DFT results

With LDA, we obtain for a neutral As vacancy (site 1 of 3) in Ga9NAs8 (P31m) (36-atom cell, from the pure elements) (remark: doubtful: it includes the strain energy of another functional's geometry) a formation energy of 2.95 eV.

Calculations on the (112̄0) BaPdAs surface (P6̄m2, #187) (6.5 Å thick) with PBEsol yield a work function of 3.21 eV.

With PBEsol, we obtain for TaW₂Mo (Fm3̄m, #225) a formation energy of -0.08 eV per atom.

Calculations on CeOs₂Si₂ (I4/mmm, #139) with HSE06 yield a computed band gap of 0.00 eV.

Calculations on the (11-20) surface of NiPtBi2 (P-3m1) (10.7 Å film) with HSE06 yield a computed band gap of 0.00 eV.

Calculations on the (100) LaRuAsO surface (P4/nmm, #129) (6.1 Å thick) with PBEsol yield a surface energy of 1.54 J/m².

Calculations on the (110) NiMoO₄ surface (Cmcm, #63) (4.7 Å thick) with optB88-vdW yield an electron affinity of 6.48 eV.

Calculations on the (110) surface of Mg3La4Y (P4/mmm) (10.9 Å film) with HSEsol yield a computed band gap of 0.00 eV.

Calculations on the (112̄0) BaPtTeO₆ surface (P312, #149) (5.3 Å thick) with HISS (remark: doubtful: the cells may differ in a second way, such as a distortion that only some of them made, so their differences needn't come from the stated change) yield an electron affinity of 5.28 eV.

Calculations on BaPdNiO₄ (Imma, #74) with HSE06 yield a computed widest gap near the Fermi level of 2.159 eV, a computed gap between filled and empty levels of 2.159 eV and a largest spin moment on one atom of 1.738 μB.

With r2SCAN, we obtain for neutral antisite iron on the nickel sublattice (FeNi) in FePtPdNi (I4̄m2, #119) (vs. pure elements, 32 atoms/cell) a formation energy of -0.22 eV.

Calculations on the (10-10) surface of Sr2Ni4GeSi (P-3m1) (10.5 Å film) with PBEsol yield a work function of 3.41 eV.

With LDA, we obtain for the (112̄0) InGa₄NAs₄ surface (R3m, #160) (5.9 Å thick) an ionization potential of 5.18 eV.

Calculations on the (010) La₂CuSn₆ surface (Amm2, #38) (8.9 Å thick) with MS-PBEl yield a work function of 3.82 eV.

Calculations on NbW₃S₂Se₆ (Imm2, #44) with LDA yield a density of states within about 0.4 eV of the Fermi level of 0.347 states/eV per atom.

Calculations on the (010) SrBiO₂Br surface (P2₁/m, #11) (6.4 Å thick) with PBEsol (remark: doubtful: the cell's symmetry or starting geometry may have kept it from a lower structure) yield a surface energy of 0.52 J/m².